Calculated properties

| crystal | system | functional | remark | adsorption energy penalty vs. the clean surface (positive = weaker binding) [eV] |
|---|---|---|---|---|
| H2 on Mo(110) with 4.5 preadsorbed N(CH3)2 per nm² | slab cell with a surface area of 1.12 nm² | RPBE//rev-vdW-DF2 | the same calculation in rev-vdW-DF2 missed its lab check on clean surfaces; it may split as it lands; it binds differently on the clean surface | 0.23 |
| chemisorbed H atom on acac-modified Ir(111) (ligand density 1.9 nm⁻²) | 1.61 nm² cell, acac: acetylacetonate | optB88-vdW//rev-vdW-DF2 | the same calculation in rev-vdW-DF2 missed its lab check on clean surfaces; the clean surface's cell may differ in width | 0.02 |
| H(ads) on Rh(111) with an existing CO coverage of 5.7 nm⁻² | slab cell with a surface area of 1.57 nm² | optB88-vdW//rev-vdW-DF2 | the same calculation in rev-vdW-DF2 missed its lab check on clean surfaces; the clean surface's cell may differ in width | -0.06 |
| N2O on Ru(0001) with 7.9 preadsorbed CO per nm² | slab cell with a surface area of 1.02 nm² | RPBE//rev-vdW-DF2 | the same calculation in rev-vdW-DF2 missed its lab check on clean surfaces; an adsorbed state may be short-lived | 0.89 |
| Al(C2H5)3 on Al-terminated theta-phase CuAl2(001) with a preadsorbed chlorine density of 8.2 × 10¹⁴ atoms/cm² | slab cell with a surface area of 1.46 nm² | optB88-vdW//rev-vdW-DF2 | the same calculation in rev-vdW-DF2 missed its lab check on clean surfaces; the surface itself rearranges; it binds differently on the clean surface | 0.44 |
| Al(CH3)3 on Al/Ni-terminated NiAl(110) in the presence of preadsorbed CO (8.5 × 10¹⁴ cm⁻²) | slab cell with a surface area of 0.94 nm² | r2SCAN+rVV10//rev-vdW-DF2 | the same calculation in rev-vdW-DF2 missed its lab check on clean surfaces; it may split as it lands; it binds differently on the clean surface | 0.66 |
| Si2H6 on Si-precovered (8.8 nm⁻²), Si-terminated C54-TiSi2(111) | slab cell with a surface area of 1.36 nm² | r2SCAN+rVV10//rev-vdW-DF2 | the same calculation in rev-vdW-DF2 missed its lab check on clean surfaces; an adsorbed state may be short-lived; it binds differently on the clean surface | 0.26 |